Simulation summary

Q: What does GGA-PBEsol give for ordered Hf₀.₂₅Ti₀.₂₅Zr₀.₅O₂ (P-1, no. 2) (-3% isotropic strain within the (001) plane)?
A: The strain-induced change in total energy is 25.17 meV per atom and the average in-plane stress (tensile positive) is -11.24 GPa.

Task: estimate the GGA-PBEsol result for a freestanding sheet of tungsten disulfide.
Answer: EA 3.78 eV